compound; space group; theory; result
BaGaSi; P63/mmc; r2SCAN meta-GGA; "minimum Ga–Si interatomic distance 2.44 angstrom; minimum Ba–Ga interatomic distance 3.55 angstrom; minimum Ba–Si interatomic distance 3.55 angstrom"
La2Ru2Al; Cmce; r2SCAN meta-GGA; "real permittivity ε′ at 633 nm 3.9; imaginary dielectric function ε_2(633 nm) 28"
FeSnOS; P4/nmm; r2SCAN meta-GGA; "avg. Bader vol. (Fe) 10.5 Å³; avg. Bader vol. (Sn) 21.4 Å³; avg. Bader vol. (O) 13.0 Å³; avg. Bader vol. (S) 25.0 Å³"
Ra2YO3Cl; P4/nmm; r2SCAN+SOC; r2SCAN-calculated gap including spin-orbit effects 4.02 eV
CrBAsO; Pmc21; r2SCAN meta-GGA; total magnetic moment per atom 0.00 μB/atom
MgFe2PaO6; R3; r2SCAN+U; E_form -2.65 eV/atom
La4Ni2Au5; P2/m; r2SCAN meta-GGA; "interband ε_2 at 0.5 eV 68; interband ε_2 at 0.75 eV 42; interband ε_2 at 1 eV 31; interband ε_2 at 1.25 eV 26; interband ε_2 at 1.5 eV 19; interband ε_2 at 2 eV 14"
Y4Cu2ZnGa; R-3m; r2SCAN meta-GGA; E_form -0.37 eV/atom
Bi2MgO4; P42/mbc; r2SCAN meta-GGA; theoretical density 7.43 g/cm^3
NiRu2; C2/c; r2SCAN meta-GGA; total magnetic moment per atom 0.07 μB/atom
Sc2CuGa8; P4/mmm; r2SCAN meta-GGA; calculated electronic band gap 0.00 eV
Zr4PdZn; P4/mmm; r2SCAN meta-GGA; "400–700 nm absorption cross section per volume of a sphere in water in the small-particle limit 13 μm²/μm³; 700–1350 nm absorption cross section per volume of a sphere in water in the small-particle limit 4.2 μm²/μm³"
La8CoIr2; C2/m; r2SCAN meta-GGA; "400–700 nm absorption cross section per volume of a sphere in water in the small-particle limit 21 μm²/μm³; 700–1350 nm absorption cross section per volume of a sphere in water in the small-particle limit 4.8 μm²/μm³"
ordered Sn0.75Ge0.25Se; Pm; r2SCAN+rVV10; "calculated logarithmic volume derivative of the minimum direct bandgap 2.77 eV; bulk modulus B 28.3 GPa"
olivine FePO4; Pnma; r2SCAN+U; "electron effective mass along b 9.6 mₑ; electron effective mass m_e* along the a direction 29 mₑ; electron m* (∥ c) 38 mₑ"
CaCd4F10; I4/mmm; r2SCAN+SOC; "magnitude of the valence-band spin splitting 0.00 meV; valence-band spin-splitting coefficient α 0.00 eV Å; spin-orbit-induced spin splitting in the conduction band 0.00 meV; conduction-band spin-splitting coefficient α 0.00 eV Å"